DFT results

When the TS for gas-phase protolytic ligand exchange between RhCl3 and (CH3)3CNH2 forming Rh((CH3)3CNH)Cl2 with release of HCl (reaction in the triplet state) is calculated with ωB97X-D3(BJ), the bond-breaking Rh···Cl distance is 2.55 angstrom, the Rh-Cl Mayer bond order (breaking bond) is 0.45, the bond-breaking H···N distance is 1.79 angstrom, the H-N Mayer bond order (breaking bond) is 0.08, the length of the developing rhodium–nitrogen bond is 1.93 angstrom and the forming-bond Rh-N Mayer BO is 0.90.
We ran r2SCAN+rVV10 on r2SCAN geometries on the recoil ejection of SO2 from the surface of monolayer of MoS2, then modified (S replaced by 2 O: 2.9 per nm²) (kick along the outward normal to the group SO2 as a whole with ligands that it shared with its neighbours, which has 1 S-O and 1 O-Mo bonds to the surface and whose S lies 0.87 Å below the highest atom, 1.40 nm² cell at 0 K) (remark: not checked against measurements) and found that its unrelaxed removal energy of neutral SO2 (all atoms fixed) is 3.31 eV.
We ran RPBE-D3(0) on r2SCAN+rVV10 geometries on one Br atom + pristine monolayer graphene (free-standing) (permeation TS) (remark: bonds of the sheet break open) and found that its magnetic moment from the integrated net spin density is 1 μB.
We ran rev-vdW-DF2 on r2SCAN+rVV10 geometries on one Kr atom in amorphous GeSe2 (at one cell's lowest site, centred 3.34 Å from the nearest atom of the undisturbed glass, closest contact Kr to Se 3.67 Å) (remark: not checked against measurements; a learned potential made the glass) and found that its dissolution energy (referenced to the free gas, negative if favorable) is -0.19 eV.
We ran HSE06 on interstitial H in non-crystalline In-Mg oxide of metal ratio In:Mg = 5:1 (145-atom cell, configuration 6) (remark: a learned potential made the glass; the activation energy is too high, to judge by measurements on In-Ga-Zn oxides) and found that its long-range E_m from the lowest-energy site in the +1 charge state is 1.53 eV.
We ran r2SCAN+rVV10 on a top Sc atom (originally bonded to 6 F) carrying 1 Br (the surface has 1 F fewer) on ScF3(100) at its sixfold site (1.62 nm² cell) and found that its net Bader charge on the Sc atom is 2.23 e, its outward shift of the Sc atom is -0.29 angstrom, its shortest bond length between the Sc atom and the surface is 2.02 angstrom and its CN of Sc to the surface (remaining bonds, excluding ligands) is 5.
We ran ωB97X-D3(BJ) on the reactant complex of the gas-phase protolysis MnCp2 + CH3C(O)OH → Mn(CH3C(O)O)Cp + CpH (sextet) and found that its Hirshfeld fragment charge (first reactant) is -0.14 e and its net spin population on the first reactant fragment is 4.94.
When the short-circuited TaN(111)/Pca2_1-Hf0.5Zr0.5O2(001)/TaN(111) heterostructure with each electrode terminated by its Ta plane (8 cation planes thick, ordered alloy, rock-salt TaN strained to fit the film, abrupt single-domain model, polarization counted from cubic fluorite, with 1/2 O removed and 1/2 N added for each outermost cation at its top interface, polarized away from the top interface) is calculated with PBEsol on r2SCAN+rVV10 geometries (remark: the same calculation in HSE06 missed its lab check; an electrode reconstructed), the φ_Bn at the interface where P points from the electrode into the film is 1.16 eV, the n-type SBH (polarization into the interface) is 1.59 eV, the Schottky barrier for holes Φ_Bp (P away from the contact) is 2.89 eV and the depth of the valence-band maximum below the electrode Fermi level (P toward the interface) is 2.46 eV.